Computed values

WSSe, sheet by HSE06 hybrid DFT (remark: doubtful) => electron affinity 3.08 eV
MoSTe, sheet, 2L, parallel, top-layer S over bottom-layer Mo by DFT-LDA (remark: doubtful) => electron affinity 3.57 eV
GaSe (gallium(II) selenide), sheet, 2L, parallel, top-layer Se over bottom-layer Ga by DFT-LDA => electron affinity 4.18 eV
MoS<sub>2</sub> (molybdenum(IV) sulfide), sheet by DFT-LDA => electron affinity 4.22 eV
BiSbSeTe<sub>2</sub>, sheet, bilayer, 180° twist, Te on top of Se by PBEsol+D3 (remark: doubtful) => electron affinity 4.24 eV
WTe2, sheet, two layers, parallel, Te over a hollow by TPSS (remark: doubtful) => electron affinity 3.64 eV
WSeTe, sheet, two layers, turned 180°, Te over W by HSE06 hybrid DFT (remark: doubtful) => electron affinity 4.43 eV
WS<sub>2</sub> (tungsten disulphide), sheet by SCAN => electron affinity 3.95 eV
ScSbSe<sub>2</sub>Te, sheet, 2L, parallel, top-layer Te over bottom-layer Se by PBE+D3(BJ) (remark: doubtful) => electron affinity 3.90 eV
SnS<sub>2</sub> (tin(IV) sulfide), sheet, 2L, parallel, top-layer S over bottom-layer Sn by PBE+D3(BJ) => electron affinity 5.38 eV
ZrS<sub>2</sub> (zirconium(IV) sulfide), sheet, bilayer, 180° twist, S above subsurface S by DFT-LDA (remark: doubtful) => electron affinity 5.55 eV
BiSbSTe<sub>2</sub>, sheet, bilayer, 180° twist, Te on top of Sb by PBE+D3 (remark: doubtful) => electron affinity 4.36 eV
AsSbSe<sub>2</sub>Te, sheet, bilayer, parallel stacking, Se over Se by PBE+D3 (remark: doubtful) => electron affinity 4.68 eV
PbI2, sheet, two layers, parallel, I over a deeper I by r²SCAN+D3(BJ) => electron affinity 3.68 eV
Tl<sub>2</sub>O (thallous oxide), sheet, bilayer, 180° twist, Tl above subsurface Tl by PBEsol+D3(BJ) => electron affinity 4.13 eV
WSe<sub>2</sub> (tungsten diselenide), sheet by r²SCAN+rVV10 => electron affinity 3.57 eV
InGaTe2, sheet, two layers, turned 180°, Te over Te by PBE+D4 (remark: doubtful) => electron affinity 3.96 eV
Bi<sub>2</sub>S<sub>3</sub> (bismuth trisulfide), sheet by r²SCAN+D3(BJ) => electron affinity 5.19 eV
SbGaSe2Te, sheet by MS2 (remark: doubtful) => electron affinity 4.30 eV
GaTe, sheet, two layers, parallel, Te over Te by PBE+D3(BJ) => electron affinity 3.93 eV
MoTe<sub>2</sub> (molybdenum ditelluride), sheet, bilayer, 180° twist, Te on top of Mo by r²SCAN+rVV10 => electron affinity 3.92 eV
Bi<sub>2</sub>Te<sub>3</sub> (bismuth(III) telluride), sheet by rev-vdW-DF2 => electron affinity 4.51 eV
MoSeTe, sheet, bilayer, 180° twist, Se on top of Mo by HSE06 hybrid DFT (remark: doubtful) => electron affinity 3.33 eV
In<sub>2</sub>SeS, sheet by PBEsol+D3(BJ) (remark: doubtful) => electron affinity 4.19 eV
GaInSSe, sheet, 2L, parallel, top-layer Se over bottom-layer In by r2SCAN meta-GGA (remark: doubtful) => electron affinity 4.79 eV
CaCl<sub>2</sub> (calcium chloride), sheet, bilayer, parallel stacking, Cl over Cl by HSE06@PBE => electron affinity 1.80 eV
InAuSe<sub>2</sub>, sheet by PBE+D3(BJ) (remark: doubtful: the k-mesh, or the interpolation on it, may be too coarse) => electron affinity 4.44 eV
GeBiSbTe4, 2D sheet by DFT-LDA (remark: doubtful) => electron affinity 5.13 eV
BiSbSe2Te, sheet by DFT-LDA => electron affinity 5.01 eV
MoSe2, sheet, two layers, parallel, Se over a hollow by GGA-PBE (remark: doubtful) => electron affinity 3.90 eV
PbBr<sub>2</sub> (lead dibromide), sheet, 2L, θ = 0°, Br aligned over a deeper Br atom by DFT-LDA => electron affinity 4.68 eV
GaInS<sub>2</sub>, sheet, 2L, parallel, top-layer S over bottom-layer Ga by DFT-LDA (remark: doubtful) => electron affinity 4.57 eV